Simulation summary

Within r2SCAN+U+rVV10, MnH3P2O8 (P-1, no. 2) (remark: the magnetic order is undecided) is found to have a largest atomic moment of 3.30 μB, a magnetisation of 0.30 T and a lead of parallel spins over the best other order of 0.0 meV per magnetic atom. Within HSE06, Rb2KBF6 (Fm-3m, no. 225) is found to have a volume of 14.8 Å³ per atom. LiBSe2 (I-42d, no. 122) was studied in HSE06, where its calculated least direct gap equals 2.81 eV, its density equals 4.15 g/cm³ and its energy above competing phases equals 11 meV/atom. Within r²SCAN, K2NbS3 (C2/m) is found to have a volume of 27.2 Å³ per atom. Na2Ca4Te2Se3 (P-3m1, no. 164) was studied in r2SCAN+rVV10, where its net moment equals 0.00 μB per atom. Sr3Ir(CN)3 (P63/m) was studied in r²SCAN, where its energy of formation equals -0.77 eV per atom. Within r2SCAN with independent particles and HSE06's gap, where absorption reaches 1 per μm, CsZn4P3 (P4/mmm, no. 123) (gap: HSE06, wavelength: 589, thickness: 500) is found to have a photon energy at which absorption reaches 1 per μm of 2.25 eV. Cs3PtF (R-3c) was studied in r²SCAN, where its energy of formation equals -1.19 eV per atom.